Simulation summary

compound, theory, remark, result
hexagonal PtSn (10-10) on a trigonal La2O3 (0001) substrate, r2SCAN+rVV10, -, d_min (film–substrate) 2.08 angstrom; interfacial dipole shift 1.05 eV
hexagonal BN (0001) on a PbFCl-type LaSF (001) substrate, r2SCAN+rVV10, -, work of interfacial separation 0.31 J/m²; d_min (film–substrate) 3.44 angstrom; interfacial dipole shift -0.34 eV
Ti0.8Ca0.2O1.8/GaN gate stack, r2SCAN with hybrid band edges, a learned potential made the glass; this method failed a lab check: barrier for electrons, CBM of the insulator relative to the semiconductor 0.837 eV
P41212 TeO2(101) on I-42d CuBS2(103), r2SCAN+rVV10, -, work of interfacial separation 0.48 J/m²; d_min (film–substrate) 1.94 angstrom; interfacial dipole shift -0.77 eV
Ag on top of AlGaSb2 (001), r2SCAN with HSE06 band edges, this method failed a lab check: a barrier's change between two contacts on one III–V crystal; this method failed a lab check: a barrier's change between two nitrides or other such compounds on Si or Ge, n-type SBH 0.54 eV; p-type SBH 0.30 eV
vertical In2Se3-tet/MoSi2N4 heterostructure of monolayers, HSE06 with r2SCAN's spin-orbit shift, -, calculated energy gap of the bottom layer 2.396 eV; calculated energy gap of the top layer 1.504 eV
rhombohedral Ba3W2O9 (01-12) on a TiO2 (101) [I41/amd] substrate, r2SCAN+rVV10, -, work of interfacial separation 0.65 J/m²; d_min (film–substrate) 1.97 angstrom; interfacial dipole shift -1.12 eV
face-centered cubic Rh (111) on top of t-ZrO2 (101), r2SCAN+rVV10 with HSE06 band edges, this method failed a lab check: a barrier's change between two metals on one substrate, n-type SBH 2.32 eV; p-type SBH 3.37 eV